Calculated properties

| Formula | Space group | Case | Theory | Electron affinity χ [eV] |
|---|---|---|---|---|
| TaFeSr2O6 | P2_1/c, #14 | (010) surface plane, terminated by a half-occupied layer of O over a half-occupied layer of O and Sr2FeTaO2, from the bulk band edges | r2SCAN+U | 4.05 |
| Sr5As3O12F apatite | - | (10-11) surface plane, terminated by a half-occupied layer of O over Sr, O, a half-occupied layer of O and SrAsO, from the bulk band edges | r²SCAN | 1.32 |